First-principles data

bare Si(100) in the p(2×2) buckled-dimer reconstruction, N atom (bonded to 2 H and C, and to Si of the surface) of intact adsorbed MeNH2, adsorbed at an areal density of 0.85/nm² by PBEsol ΔSCF on r2SCAN+rVV10 geometries -> core-level N 1s binding energy (from the vacuum level of the adsorbate-free surface, calibrated to one measured line) 406.48 eV
bare Mo(110), N atom (bonded to N, and to 3 Mo of the surface; one of 2 alike) of intact adsorbed N2, coverage 0.89 per nm² by PBEsol ΔSCF on r2SCAN+rVV10 geometries -> core-level N 1s binding energy (from the Fermi level, calibrated to one measured line) 398.63 eV
bare β-Si3N4(0001), surface N atom (bonded to 3 Si, and to Al of the adsorbate; level with the adsorbate-free surface's top heavy atom) beside intact adsorbed AlMe3, coverage 0.67 per nm² by HSE06 ΔSCF on r2SCAN+rVV10 geometries (remark: its lab check passed, but had no case like this; the surface is metastable, as it has a lower form; at best metastable, as a reacted form is lower) -> core-level N 1s binding energy (from the vacuum level of the adsorbate-free surface, calibrated to one measured line) 403.96 eV, core-level N 1s binding-energy shift (relative to the substrate's own line) 1.31 eV
bare (111)-oriented rhodium surface, N atom (bonded to N, and to Rh of the surface) of intact adsorbed N2, adsorbed at an areal density of 1.01/nm² by PBEsol ΔSCF on r2SCAN+rVV10 geometries -> core-level N 1s binding energy (from the Fermi level, calibrated to one measured line) 400.47 eV
amorphous Al2O3 surface with OH at an areal density of 7.2 nm⁻², N atom (bonded to 2 H and C, and to Al of the surface) of intact adsorbed BuNH2, adsorbed at an areal density of 0.90/nm² by HSE06 ΔSCF on r2SCAN+rVV10 geometries (remark: one small patch, and a learned potential made the glass; the surface is metastable, as it has a lower form) -> core-level N 1s binding energy (from the vacuum level of the adsorbate-free surface, calibrated to one measured line) 406.09 eV
bare TiN(100), surface N atom (bonded to 5 Ti, and to Ru of the adsorbate; 0.1 Å below the adsorbate-free surface's top heavy atom) beside intact adsorbed (benzene)(1,3-cyclohexadiene)ruthenium, coverage 0.86 per nm² by r2SCAN ΔSCF on r2SCAN+rVV10 geometries (remark: its lab check passed, but had no case like this; partly dissociated, with a bond stretched by over 18%) -> core-level N 1s binding energy (from the Fermi level, calibrated to one measured line) 397.38 eV, core-level N 1s binding-energy shift (relative to the substrate's own line) 0.16 eV, initial-state part of the N 1s shift (relative to the substrate's own line) 0.24 eV, final-state (screening) part of the N 1s shift (relative to the substrate's own line) -0.08 eV
bare W(110), N atom (in C6H17N3Si; bonded to 2 C and Si, and to W of the surface; N-C 1.47 to 1.48 Å, N-Si 1.85 Å, N-surface W 2.31 Å) of reacted SiH(NMe2)3 (split into C6H18N3Si (on W) and H (on W)), coverage 0.88 per nm² by RPBE ΔSCF on r2SCAN+rVV10 geometries (remark: its lab check passed, but had no case like this; other products may be lower) -> core-level N 1s binding energy (from the Fermi level, calibrated to one measured line) 399.13 eV
0.25 ML O(hcp)/Ru(0001)-(2×2), N atom (bonded to H and 2 Si) of intact adsorbed SiMe3(NHSiMe3), adsorbed at an areal density of 0.99/nm² by PBEsol ΔSCF on r2SCAN+rVV10 geometries (remark: its lab check passed, but had no case like this) -> core-level N 1s binding energy (from the Fermi level, calibrated to one measured line) 397.54 eV
dried a-SiO2 with strained, exposed Si atoms and 1.4 free OH groups per nm², N atom (bonded to 2 C and Hf; accepting an H bond from O) of intact adsorbed Hf(NEtMe)4, adsorbed at an areal density of 0.69/nm² by PBEsol ΔSCF on r2SCAN+rVV10 geometries (remark: its lab check passed, but had no case like this; one small patch, and a learned potential made the glass; the surface is metastable, as it has a lower form; at best metastable, as a reacted form is lower) -> core-level N 1s binding energy (from the vacuum level of the adsorbate-free surface, calibrated to one measured line) 403.62 eV
adsorbate-free (111) surface of CoSi2 with Si/Co/Si as its top three atomic layers, N atom (bonded to 2 H and N) of intact adsorbed N2H4, adsorbed at an areal density of 0.91/nm² by RPBE ΔSCF on r2SCAN+rVV10 geometries (remark: its lab check passed, but had no case like this) -> core-level N 1s binding energy (from the Fermi level, calibrated to one measured line) 399.83 eV
Si3N4 on polar-face GaN, mean line of the regular N atoms inside the GaN in a stack by HSE06 ΔSCF (remark: one small model of the interface) -> core-level N 1s binding energy (from the valence band maximum of GaN, calibrated to one measured line) 395.25 eV
AlN(10-10) with 1 ML of NH2 on Al and 1 ML of H on N (1 ML = one per top-layer atom of that element), surface N atom (bonded to 3 Al, and to Al of the adsorbate; 1.7 Å below the adsorbate-free surface's top heavy atom) beside the adsorbed product of the step N-AlMeCl* + NH3 → N-AlCl(NH2)* + CH4 (earlier: AlMe2Cl monomer binds at N-H and loses Me as CH4), adsorbed at an areal density of 1.08/nm² by HSE06 ΔSCF on r2SCAN+rVV10 geometries (remark: its lab check passed, but had no case like this; the product may have lower forms) -> core-level N 1s binding energy (from the vacuum level of the adsorbate-free surface, calibrated to one measured line) 401.17 eV, core-level N 1s binding-energy shift (relative to the substrate's own line) 0.23 eV
clean (100) facet of the cubic polymorph of TaN (distorted structure), surface N atom (bonded to Ta, and to 2 Si of the adsorbate; 1.3 Å above the adsorbate-free surface's top heavy atom) beside reacted trisilylamine (split into SiH2 (on N and Ta), 3 × H (on Ta) and H4NSi2 (on N and Ta)), adsorbed at an areal density of 0.65/nm² by RPBE ΔSCF on r2SCAN+rVV10 geometries (remark: its lab check passed, but had no case like this; the thin slab distorts; the surface is metastable, as it has a lower form; the slab is probably too thin, so it may be 0.4 eV off; other products may be lower) -> core-level N 1s binding energy (from the Fermi level, calibrated to one measured line) 396.68 eV, core-level N 1s binding-energy shift (relative to the substrate's own line) -1.77 eV
gaseous tetrakis(diethylamido)hafnium (Hf(NEt2)4), N atom (bonded to 2 C and Hf; one of 4 alike), isolated molecule by r2SCAN ΔSCF on r2SCAN+rVV10 geometries (remark: its lab check passed, but lacked some of these elements) -> core-level N 1s binding energy (from the vacuum level, calibrated to one measured line) 402.51 eV, core-level N 1s binding-energy shift (relative to N bonded to 3 H in gaseous NH3) -3.01 eV, initial-state part of the N 1s shift (relative to N bonded to 3 H in gaseous NH3) -0.56 eV, final-state (screening) part of the N 1s shift (relative to N bonded to 3 H in gaseous NH3) -2.45 eV
bare Ir(111), N atom (in C2H6N; bonded to 2 C, and to 2 Ir of the surface) of the adsorbed product of the step Hf(NMe2)4 → Hf(NMe2)3* + NMe2*, coverage 0.98 per nm² by PBEsol ΔSCF on r2SCAN+rVV10 geometries (remark: its lab check passed, but had no case like this; the product may have lower forms) -> core-level N 1s binding energy (from the Fermi level, calibrated to one measured line) 398.92 eV
amorphous InGaZnO4 surface with OH at an areal density of 6.9 nm⁻², N atom (bonded to 2 C and Si) of intact adsorbed SiH(NMe2)3, adsorbed at an areal density of 0.86/nm² by PBEsol ΔSCF on r2SCAN+rVV10 geometries (remark: its lab check passed, but had no case like this; one small patch, and a learned potential made the glass; the surface is metastable, as it has a lower form; at best metastable, as a reacted form is lower) -> core-level N 1s binding energy (from the vacuum level of the adsorbate-free surface, calibrated to one measured line) 402.85 eV
pristine NiSi(010) in the Pnma setting with b as the smallest lattice parameter, N atom (bonded to 2 Si and 2 Ni of the surface) of reacted NF3 (split into N (on Ni and Si) and 3 × F (on Si)), adsorbed at an areal density of 0.89/nm² by r2SCAN ΔSCF on r2SCAN+rVV10 geometries (remark: its lab check passed, but had no case like this; the thin slab distorts; the surface is metastable, as it has a lower form; other products may be lower) -> core-level N 1s binding energy (from the Fermi level, calibrated to one measured line) 396.79 eV
bare (111)-oriented copper surface, N atom (bonded to 2 H and C, and to Cu of the surface) of intact adsorbed aniline, adsorbed at an areal density of 1.14/nm² by r2SCAN ΔSCF on r2SCAN+rVV10 geometries (remark: its lab check passed, but had no case like this) -> core-level N 1s binding energy (from the Fermi level, calibrated to one measured line) 400.25 eV
bare NiAl(110), N atom (bonded to 2 C, and to Al of the surface) of intact adsorbed pyridine, coverage 1.08 per nm² by RPBE ΔSCF on r2SCAN+rVV10 geometries (remark: its lab check passed, but had no case like this) -> core-level N 1s binding energy (from the Fermi level, calibrated to one measured line) 399.25 eV
TiN(001)/a-HfO2/TiN(001) stack with 5.2 extra O atoms per nm², N atom (bonded to 5 Ti at 2.04 to 2.17 Å; in the electrode's outer plane) in a stack by r2SCAN ΔSCF (remark: atoms' shifts narrowly missed their lab check; one small model of the interface; the stack has a lower, rebuilt form) -> core-level N 1s binding energy (from the Fermi level, calibrated to one measured line) 396.38 eV, core-level N 1s binding-energy shift (relative to the mean line inside the electrode) -0.91 eV
hydroxylated monoclinic ZrO2(-111), with 4.5 bridging OH per nm², N atom (in C6H18N3O3Zr; bonded to 2 C and Zr) of the adsorbed product of the step O-Zr(NMe2)3* + O3 → O-Zr(NMe2)2(NMeCH2-OOOH)* (earlier: Zr(NMe2)4 binds at O-H and loses NMe2 as HNMe2), coverage 0.75 per nm² by r2SCAN ΔSCF on r2SCAN+rVV10 geometries (remark: its lab check passed, but had no case like this; the product may have lower forms) -> core-level N 1s binding energy (from the vacuum level of the adsorbate-free surface, calibrated to one measured line) 402.36 eV
GaN(10-10) with 1 ML of NH2 on Ga and 1 ML of H on N (1 ML = one per top-layer atom of that element), surface N atom (bonded to H and Ga, and to Mo of the adsorbate; 0.1 Å above the adsorbate-free surface's top heavy atom) beside the adsorbed product of the step N-H* + MoO2Cl2 → N-MoO2Cl* + HCl, adsorbed at an areal density of 1.01/nm² by HSE06 ΔSCF on r2SCAN+rVV10 geometries (remark: its lab check passed, but had no case like this; the product may have lower forms) -> core-level N 1s binding energy (from the vacuum level of the adsorbate-free surface, calibrated to one measured line) 401.61 eV, core-level N 1s binding-energy shift (relative to the substrate's own line) 0.43 eV
amorphous HfO2 surface with OH at an areal density of 6.7 nm⁻², N atom (in C11H24HfN3; bonded to 2 C and Hf; one of 2 alike) of reacted HfCp(NMe2)3 (split into C9H17HfN2 (on O) and C2H7N (with H from the slab, with no bond to the surface)), adsorbed at an areal density of 0.84/nm² by r2SCAN ΔSCF on r2SCAN+rVV10 geometries (remark: its lab check passed, but had no case like this; one small patch, and a learned potential made the glass; other products may be lower) -> core-level N 1s binding energy (from the vacuum level of the adsorbate-free surface, calibrated to one measured line) 401.35 eV
clean (100) surface of MgO, N atom (bonded to 2 C and Si) of intact adsorbed SiH3(NiPr2), adsorbed at an areal density of 0.71/nm² by PBEsol ΔSCF on r2SCAN+rVV10 geometries (remark: its lab check passed, but had no case like this) -> core-level N 1s binding energy (from the vacuum level of the adsorbate-free surface, calibrated to one measured line) 402.50 eV